Simulation summary

We ran r2SCAN on PtTi (#198) (in the PtAl lattice) and found that its computed E_g is 0.00 eV.
As measured, NbAl3 (tI8 (Al3Ti type), I4/mmm) has a band gap of 0 eV (a metal, no gap). We ran MVS on D022 NbAl3 (I4/mmm) and found that its computed E_g is 0.00 eV.
When AsCu₂K₄Sb (#38) (uniaxially strained by -3% along [100], zero transverse strain) is calculated with HSE06, the computed E_g is 1.82 eV.
We ran evGW@r²SCAN on AlTe₆Y₃ (#148) and found that its computed E_g is 1.46 eV.
We ran TM on HfN₆Sc₅ (#12) (uniaxially strained by -1.5% along [100], zero transverse strain) and found that its computed E_g is 0.00 eV.
We ran HSE06+D3(BJ) on SbS (F-43m) and found that its computed E_g is 0.00 eV.
When CdIr₂Sc (#225) is calculated with optB88-vdW, the computed E_g is 0.00 eV.
We ran PBEsol+DMFT on Co₃FeZn₄ (#123) ((001) biaxial strain, ε = -3%) and found that its computed E_g is 0.00 eV.